crystal	symmetry	system	theory	remark	result
InGaZnO4 quenched into the amorphous state at 270 K ps⁻¹	-	O atom (bonded to 2 In, 1 Ga and 1 Zn; 3.72 Å from the defect) at interstitial H (charge +1; as a hydroxyl; nearest metals Zn at 2.4 Å, Zn at 2.6 Å, In at 2.7 Å, Ga at 3.0 Å and In at 3.0 Å)	HSE06 on r²SCAN geometries	such values missed their lab check; a learned potential made the glass; includes a lasting rearrangement of the glass	¹⁷O quadrupole coupling constant (C_Q) 1.92 MHz
bare Mo(110) surface	-	MoO2Cl2 adsorbed on a full inhibitor layer of trimethoxy(propyl)silane (bound by Si(nPr)(OMe)3 → SiC5H13O2* + CH2O* + ½ H2; 2.0 per nm²), simulation cell cross-section 1.54 nm²	optB88-vdW//r²SCAN+rVV10	not checked against measurements; it binds more strongly between the inhibitors; the adsorbed precursor is ionized, so this holds only at about one per cell	non-dissociative adsorption energy (negative if bound) -1.18 eV
zinc-blende SiGe	F-43m	vacancy of Ge next to interstitial F, an ordered alloy, charge -1, spin 1, about Cs symmetry, nucleus: Si with 4 Ge at 2.39 to 2.40 Å, 2.39 Å from the atom with the most spin, mean of 2 alike	r²SCAN on HSE06 geometries	the isotropic part lacks core polarization	isotropic ²⁹Si hyperfine parameter A_iso -6.21 MHz; A_dip(²⁹Si) (A∥ = A_iso + 2A_dip) -1.40 MHz
the gas-phase dissociative ionization e⁻ + SnOCl2 → SnOCl⁺ (rearranged) + Cl + 2 e⁻	-	-	B2GP-PLYP-D3(BJ)//ωB97X-D3(BJ)	not checked against measurements	0 K thermochemical threshold energy 11.53 eV
atomic C overlayer on Si-terminated IrSi(011), with axes b < a < c	-	cell cross-section 1.57 nm^2	r²SCAN+rVV10//rev-vdW-DF2	not checked against measurements; the surface itself rearranges	average formation energy per adsorbate with respect to CH4 and H2 gases, 5.1 adsorbates/nm² 2.94 eV
interstitial H near the interface of SiO2 on the polar faces of GaN	-	3.4 Å into the amorphous SiO2 from interface 2, the N face, (000-1), of GaN against SiO2, bonded to 1 O at charge +1, bonded to 1 Ga at charge -1	HSE06	one site in one model; includes a wider rearrangement of the stack; this method missed its lab check	+1/-1 trap level above the GaN valence band edge 3.18 eV; CTL (+1/-1) depth below the GaN CBM 0.03 eV; thermodynamic transition level ε(+1/-1) relative to the valence band maximum of amorphous SiO2 4.22 eV; thermodynamic transition level (+1/-1), energy below the conduction band minimum of amorphous SiO2 3.25 eV
O vacancy with added H near the interface of SiO2 on the polar faces of 4H-SiC	-	0.9 Å into a-SiO2 from interface 1 (a-SiO2 on Si-face (0001) 4H-SiC)	HISS	one site in one model; not checked against measurements	passivation reaction energy referenced to H2 molecules, with the Fermi level at midgap of 4H-SiC (negative = exothermic) -0.08 eV
reaction Ru(dmbd)(CO)3* → Ru(CO)3* + dmbd* on Ru(0001) precovered with 7.5 NH per nm²	-	1.59 nm² cell, dmbd: 2,3-dimethylbutadiene	harmonic transition-state theory on RPBE//rev-vdW-DF2	a lower path may have been missed; only an estimate, as no saddle converged; may be too fast, as any rise to the separated fragments isn't counted; the reactant is unbound in this method, so this means little	lg(k_fwd/s⁻¹) at 200 °C 12.9; lg(k_fwd/s⁻¹) at 300 °C 13.1; lg(k_fwd/s⁻¹) at 400 °C 13.1
gas-phase dissociative ionization e⁻ + La(iPr-fmd) → La⁺ + iPr-fmd + 2 e⁻	-	iPr-fmd: N,N'-diisopropylformamidinato	B2GP-PLYP-D3(BJ)//ωB97X-D3(BJ)	not checked against measurements; a ground state's spin is unsure; an atom's spin-orbit lowering may be too small	0 K thermochemical threshold energy 10.32 eV
indium zinc oxide (amorphous, 1 In per 2 Zn)	-	O atom (bonded to 2 In and 2 Zn; 3.81 Å from the defect) at interstitial H (charge +1; as a hydroxyl; nearest metals Zn at 2.4 Å, Zn at 2.6 Å, Zn at 2.6 Å, In at 2.7 Å and In at 2.8 Å)	LAK on r²SCAN geometries	such values missed their lab check; a learned potential made the glass	¹⁷O quadrupole coupling constant (C_Q) 2.04 MHz
cubic Sc2O3	-	H_i-F_O associate, charge 0, atom: O with 4 Sc at 2.03 to 2.18 Å, 4.2 Å from the defect	r²SCAN ΔSCF	such values missed their lab check	binding-energy shift of the O 1s photoemission peak from its position in the defect-free material 0.25 eV; O 1s initial-state CLS vs. defect-free bulk 0.22 eV; final-state term of the O 1s CLS (referenced to the defect-free bulk) 0.03 eV
H/Si(110) (H-capped everywhere but the reacting site)	-	band of the Ge-Si stretch of SiH2 bonded to Cl and Ge (mixed with the motion of the slab's own bonds; one mode per cell) at the reacting site after the step SiH2Cl2(g) → SiH2Cl* + Cl* (at two bonded surface atoms (bare Ge and bare Ge)), supercell cross-section 1.3 nm²	r²SCAN+rVV10	not checked against measurements; this method's intensities are noisy on Si and Ge, and weak ones by twofold or more; the product may have lower forms; less sure, as it couples to atoms that were held	out-of-plane IR intensity per cell 0.1 km/mol
N vacancy near the heterointerface of Al0.25Ga0.75N grown pseudomorphically on GaN(0001)	-	4.1 Å into the Al0.25Ga0.75N from interface 2, the N face, (000-1), of GaN against Al0.25Ga0.75N, at a site bonded to 1 Al + 3 Ga	HISS	one site in one model; the same calculation in HSE06 missed its lab check	+3/+1 trap level above the GaN valence band edge 0.84 eV; +1/0 trap level above the GaN valence band edge 3.58 eV; 0/-1 trap level above the GaN valence band edge 3.77 eV
bare W(110) surface	-	reaction Mo(cht)(CO)3 → C10H7MoO3* + H* (by C-H scission; Mo(cht)(CO)3 = tricarbonyl(cycloheptatriene)molybdenum) at a full inhibitor layer of aniline (bound by aniline → C6H6N* + ½ H2; 2.0 per nm²), surface cell area 1.48 nm², p = 10 Pa	transition-state theory on optB88-vdW//r²SCAN+rVV10	not checked against measurements; assumes that the H is carried off; with estimated vibrations	log10 of the site-normalised net rate (s⁻¹) at 150 °C, parallel reactions not considered 4.2; log10 of the site-normalised net rate (s⁻¹) at 250 °C, parallel reactions not considered 4.1; log10 of the site-normalised net rate (s⁻¹) at 350 °C, parallel reactions not considered 3.2
S substitutional at the Zr site of freestanding single-layer 1T-ZrS2	-	-	dielectric-dependent range-separated hybrid r²SCAN	one charge is never the lowest in HSE06 (negative U); such values missed their lab check	(-/0) charge transition level above the VBM 2.28 eV; (-/0) charge transition level below the CBM 0.58 eV; (0/-1) transition level referenced to vacuum -5.23 eV; (2-/-) charge transition level above the VBM 2.12 eV; (2-/-) charge transition level below the CBM 0.74 eV; (-1/-2) transition level referenced to vacuum -5.39 eV
α-Nb2C	Pnma	structure optimized with r2SCAN, axes chosen so that a > c > b	PBEsol + Boltzmann transport with a constant mean free path	the same calculation in r2SCAN missed its lab check	apparent Hall density at T = 295 K based on the magnitude of the average RH 0.428 ×10²² cm⁻³; Hall mobility at 295 K divided by the mean free path in nm 3.85 cm2/V·s
NiRhAs	P4/nmm	geometry optimized at the r²SCAN level	HSE06	-	ρ₀λ product along a (constant mean free path approximation) 27.7 ×10⁻¹⁶ Ω m²; (ρ₀λ)_c, constant mean free path 39.3 ×10⁻¹⁶ Ω m²; resistivity scaling figure of merit ρλ (constant-λ approximation, from orientation-averaged σ) 30.7 ×10⁻¹⁶ Ω m²
the aqueous cleavage of the Si-N bond of Si(NH2)2F-NHSiH3 (a cluster model of silicon nitride) by F⁻	-	1 further explicit water, etchant at 1 mol/L, associative path	PBE0-D3(BJ)/SMD//B3LYP-D4	this method missed its lab check; with so few waters the separated reactants lie too high, so the etchant seems too reactive	Gibbs free energy of association of the separated reactants into the reactant complex at 25 °C 10.3 kJ/mol; Gibbs energy of activation Δ‡G for TS1 measured from the isolated reactants (formation of the Si-F bond, 25 °C) 29.8 kJ/mol; G(adduct intermediate) − G(separated reactants) at 25 °C -20.3 kJ/mol; ΔG(separated reactants → TS2) for Si–N bond cleavage with transfer of hydrogen at 25 °C 66.0 kJ/mol; G(product complex) − G(separated reactants) at 25 °C -34.7 kJ/mol
α-quartz SiO2	-	Cu_Si, charge -2, spin 1/2, about C2 symmetry, nucleus: O with 1 Si at 1.56 Å and 1 Cu at 1.92 Å, 1.92 Å from the atom with the most spin, mean of 2 alike	HSE06	-	¹⁷O principal hyperfine coupling constant (smallest in magnitude) -20.0 MHz; intermediate-magnitude principal value of the ¹⁷O hyperfine tensor -20.7 MHz; ¹⁷O A-tensor eigenvalue of largest magnitude -40.9 MHz; core contribution to the ¹⁷O Fermi contact term 4.65 MHz
ZrF⁻ formation through loss of neutral OH in DEA to gaseous ZrF(OH)	-	-	r²SCAN-D4//ωB97X-D3(BJ)	not checked against measurements; a ground state's spin is unsure	0 K thermochemical threshold energy 4.70 eV
tetragonal PbTiO3(001) thin film (space group P4mm) with platinum (001) top and bottom electrodes shorted together	-	17 cation planes thick, ending in PbO, at -3% biaxial strain, fcc Pt strained to fit the film, abrupt single-domain model, planes counted from the interface that the polarization points away from	r²SCAN+rVV10	not checked against measurements	out-of-plane polar off-centering of cations relative to anions in cation plane 1 0.55 Å; out-of-plane polar off-centering of cations relative to anions in cation plane 2 0.47 Å; out-of-plane polar off-centering of cations relative to anions in cation plane 3 0.66 Å; out-of-plane polar off-centering of cations relative to anions in cation plane 4 0.48 Å; out-of-plane polar off-centering of cations relative to anions in cation plane 5 0.67 Å; out-of-plane polar off-centering of cations relative to anions in cation plane 6 0.48 Å
bulk Ge (Fd-3m) containing Sb_Ge defects at a site fraction of 1.56% (6.8×10²⁰ cm⁻³)	-	non-SOC calculation, ordered array of neutral impurities, host at its undoped r2SCAN lattice constants, conduction band edge defined at L	LAK on r²SCAN geometries	not checked against measurements	number of delocalised electrons contributed per dopant 1
aqueous conversion of [Zn(C3H4N2)2(H2O)4]²⁺ (octahedral, singlet, ligand bound by 2 ring N, protonated at ring N ×2) to [Zn(C3H4N2)2(H2O)3]²⁺ (trigonal bipyramidal, singlet, ligand bound by 2 ring N, protonated at ring N ×2)	-	balanced by liquid water; ligand, in any protonation state: imidazole	LC-ωPBE-D3(BJ)/SMD//B3LYP-D4 with no outer waters	not checked against measurements	standard Gibbs energy change (ΔG°, 25 °C) -11.7 kJ/mol
wurtzite AlN with Sc on 41.7% of the cation sites, with the dopants confined to every second basal plane	-	stress-free, Al28Sc20N48 cell, lowest unconstrained path found for polarization reversal in 48 formula units	r²SCAN+rVV10	-	transition-state cell volume normalised by the number of cation sites 24.28 Å^3; transition-state c/a ratio 1.570; computed VBM–CBM gap (at the transition state) 3.5 eV
acetic acid-assisted cleavage of the Si-Si bond in the Si model cluster Si(SiH3)F2-SiH3 by HF in water	-	explicit solvation by 3 extra waters, 1 molar etchant in preassociated form, associative channel	PBE0-D3(BJ)/SMD//B3LYP-D4	this method missed its lab check; the change with temperature is unreliable; rough, as its top isn't a saddle; B3LYP-D4 and ωB97M-V disagree, so the saddle may be misplaced	log10 of the Eyring rate constant per bond (s⁻¹) at 80 °C and 1 M preassociated etchant -0.4
the reaction TiCpCl3* → Ti(cyclo[CCHCHCHCH])Cl3* + H* on Si-terminated C49-TiSi2(021) (axes a < c < b)	-	-	optB88-vdW//rev-vdW-DF2	this method puts whole depositions too far uphill	reaction energy relative to isolated adsorbed species, without coadsorbate interactions -0.83 eV
Si36N22C28H54 model of a-SiCN:H at 39 at% H	-	reaction Si-CH3 + NH3 → Si-NH2 + CH4 of one molecule with one Si-CH3 bond, representative scissile bond of 1.87 Å, attacked Si center bearing 2 N and 2 C, departing C bearing 3 H and 1 Si, angled 107°, 111° and 115° from that bond	transition-state theory on r²SCAN+rVV10	not checked against measurements; the glass is a bond-switching model; other bonds change too; no tunnelling or back reaction	log10 per-bond rate (s⁻¹, equilibrated with 1 bar of gas, 400 °C) -11.4; log10 per-bond rate (s⁻¹, equilibrated with 1 bar of gas, 900 °C) -4.0
amorphous HfO2 with 6.7 OH groups/nm²	-	surface O atom (bonded to Hf, and to Hf of the adsorbate; level with the adsorbate-free surface's top heavy atom) beside the adsorbed product of the step O-H* + HfCl4 → O-HfCl3* + HCl, areal coverage of 0.84 per square nanometer	r²SCAN on r²SCAN+rVV10 geometries	one small patch, and a learned potential made the glass; the product may have lower forms	Bader effective charge of oxygen in the ground state -1.20 e; QTAIM charge of O in the presence of the core hole, including the hole's charge -0.71 e
one ruthenium atom on a suspended hexagonal BN single layer containing a double vacancy	-	-	r²SCAN+rVV10	not checked against measurements; the saddle is unconfirmed; assumes that the spin changes freely; leaving the opening costs more	through-plane migration barrier across the sheet from the landing site 0.98 eV
Bi ad-cluster of 5 atoms on Ta(110)	-	prior to any reaction with the substrate	PBEsol	the same calculation in r2SCAN+rVV10 missed its lab check; a larger cell may hold a lower, longer shape	energy of the heaped or upright form less the flat-lying form 4.99 eV
bare Cu(111)	-	reaction TaCl5 → TaCl4* + Cl*, 0.88 nm² cell	rev-vdW-DF2//r²SCAN+rVV10	not checked against measurements	ΔE, separated reactants → adsorbed products, annealed surface -1.32 eV
the gas-phase dissociative electron attachment e⁻ + WClBr3 → WBr3 + Cl⁻	-	-	CCSD(T)//ωB97X-D3(BJ)	not checked against measurements	0 K thermochemical threshold energy 0.27 eV